Q: What does PBEsol+DMFT give for neutral interstitial C in ZrCoC (space group #189) (27-site supercell)?
A: The largest lasting moment of a d shell in the paramagnet is 0.642 μB and the largest instantaneous moment of a d shell is 1.530 μB.

Q: What does r2SCAN give for the Sc3CuAl2(101) surface (space group #123) (6.1 Å slab)?
A: The mean distance to the nearest neighbour is 2.698 Å, the distance between the film's outermost nuclei is 5.393 Å and the shortest distance between two atoms is 2.509 Å.

Task: estimate the HSE06 result for Zn incorporated on the In sublattice (site 4 of 4) in In6P5As (space group #25) (substitution level 1/12) (remark: doubtful: it includes the strain energy of another functional's geometry).
Answer: substitution energy 0.97 eV

Task: estimate the PBEsol result for MnAu6Ag2 (space group #12).
Answer: magnetic moment 0.47 μB per atom

Q: What does PBEsol give for Cr incorporated on the Mo sublattice (15-fold site) in Mo4Ni3 (space group #65) (substitution level 1/16)?
A: The substitution energy is 0.58 eV.

Task: estimate the r2SCAN+D3(BJ) result for a two-dimensional crystal of stage-2 lithiated graphite (LiC12) (2-layer).
Answer: cleavage energy 0.39 J/m²

Task: estimate the MACE-MPA-0+D3(BJ) (machine-learned potential) result for CsMgAgS2 (space group #67).
Answer: formation energy -1.09 eV per atom

Task: estimate the CAM-B3LYP result for neutral Mg on the Li site (site 1 of 2) in Li2MgRuO4 (space group #10) (32-site supercell) (remark: doubtful).
Answer: calculated widest gap near the Fermi level 4.117 eV

Q: What does PBEsol give for the (101) surface of Mg3PtAu2 (space group P4/mmm) (6.0 Å film)?
A: The work function is 3.89 eV.

Task: estimate the r2SCAN result for a neutral missing Zn atom (12-fold site) in Au2Zn2Al (space group #13) (30-site supercell).
Answer: mean outward shift of the defect site's first shell of neighbours -0.051 Å and largest shift of a host atom 0.112 Å

Task: estimate the r2SCAN result for the RuAsSe(001) surface (space group #14) (11.3 Å slab).
Answer: surface energy 1.02 J/m²

Q: What does r2SCAN give for Sc3MnNi2 (space group #123)?
A: The volume is 16.7 Å³ per atom.

Task: estimate the r2SCAN+SOC result for Hg incorporated on the Au sublattice (site 1 of 2) in La2Au3Ag (space group #69) (substitution level 1/18).
Answer: density of states within about 0.4 eV of the Fermi level 0.694 states/eV per atom

Task: estimate the HSE06 result for a neutral interstitial H atom in HfPt6Cu (space group #123) (32-atom supercell, elemental reference states) (remark: doubtful: it includes the strain energy of another functional's geometry).
Answer: formation energy 0.04 eV

Task: estimate the HSE06+D3(BJ) result for P incorporated on the Te sublattice (site 3 of 7) in Bi3Sb3Se2Te7 (space group #156) (substitution level 1/21).
Answer: calculated gap between filled and empty levels 0.000 eV

Task: estimate the PBEsol+DMFT result for TaFe3 (space group #221).
Answer: largest lasting moment of a d shell in the paramagnet 0.741 μB, largest instantaneous moment of a d shell 1.887 μB and mass enhancement of the quasiparticles 2.071

Q: What does r2SCAN give for a neutral missing Ge atom in SrCu3Ge2 (space group #194) (36-atom supercell, elemental reference states) (remark: doubtful)?
A: The formation energy is 1.19 eV.

Task: estimate the r2SCAN-L result for Sc2BiSbS4 (space group #5).
Answer: volume 24.2 Å³ per atom

Task: estimate the optB88-vdW result for the ZnMoN2(11-20) surface (space group #186) (7.2 Å slab).
Answer: electron affinity 4.26 eV

Task: estimate the HSE06 result for the AgZn4(100) surface (space group #12) (11.8 Å slab).
Answer: density of states within about 0.2 eV of the Fermi level 0.224 states/eV per atom

Q: What does HSE06 give for neutral Ga on the Ge site in Sc3RuGa3Ge2 (space group #157) (54-site supercell)?
A: The density of states within about 0.4 eV of the Fermi level is 0.202 states/eV per atom.

Task: estimate the r2SCAN result for Ag2AuIn (space group #225).
Answer: lattice constant a 6.658 Å, density 11.87 g/cm³, mean distance to the nearest neighbour 2.883 Å and mean distance from Ag to its 8 nearest neighbours 2.883 Å

Task: estimate the GAM result for Ba incorporated on the Y sublattice in 3R-YCuO2 (substitution level 1/7).
Answer: calculated widest gap near the Fermi level 2.608 eV and calculated gap between filled and empty levels 0.000 eV
When undoped YCuO2 (phase not stated) is measured, the optical gap is 3.5 eV.

Task: estimate the SevenNet-0+D3(BJ) (machine-learned potential) result for Te substituting for As (next to 4 In) in In3Ga2As2Sb3 (space group R3m) (1 in 8).
Answer: substitution energy -0.01 eV